Calculated properties

Calculations on the (110) facet of B2 VRu (Pm$\bar{3}$m) (8.4 Å film) with r2SCAN+SOC yield an E$_{surf}$ of 2.45 J m⁻².